Calculations on the gas-phase dissociative electron attachment e⁻ + Mo(EtCp)(CO) → Mo(CO) + EtCp⁻ with B2GP-PLYP-D3(BJ)//ωB97X-D3(BJ) (remark: not checked against measurements; spin-contaminated) yield a thermodynamic energy threshold E_thr at 0 K of 2.88 eV.

With ωB97M-V//ωB97X-D3(BJ), we obtain for the gas-phase dissociative electron attachment e⁻ + MoCl4(NMe2) → MoCl3(NMe2)⁻ + Cl (remark: not checked against measurements; far from the other functionals) a thermodynamic energy threshold E_thr at 0 K of -0.10 eV.

With CCSD(T)//ωB97X-D3(BJ), we obtain for the gas-phase dissociative electron attachment e⁻ + InMe2Et → InMe2⁻ + C2H5 (remark: not checked against measurements) a thermodynamic energy threshold E_thr at 0 K of 1.19 eV.

Calculations on the gas-phase dissociative ionization e⁻ + Mg(NEtMe)(OH) → Mg(NEtMe)⁺ (rearranged) + OH + 2 e⁻ with B2GP-PLYP-D3(BJ)//ωB97X-D3(BJ) (remark: not checked against measurements) yield a thermodynamic energy threshold E_thr at 0 K of 11.31 eV.